First-principles data

With DFT (r2SCAN), we obtain for marcasite-type FeSe2 (space group Pnnm) a me* of 1.60 m_e.
Calculations on CuF4K2 (space group Cmce) with hybrid DFT (HSE06) yield a theoretical min. direct gap of 4.67 eV.
Calculations on AgMg2Zn (space group P4/mmm) with DFT (r2SCAN) yield a volume-normalized absorption cross section of a small nanosphere in water (400–700 nm) of 8.4 μm²/μm³ and a volume-normalized absorption cross section of a small nanosphere in water (700–1350 nm) of 1.9 μm²/μm³.
With DFT (r2SCAN), we obtain for beta-FeHTi (space group Pmma) a real part of the relative permittivity at 633 nm of 6.6 and an absorptive part ε2 of the complex permittivity for 633 nm light of 16.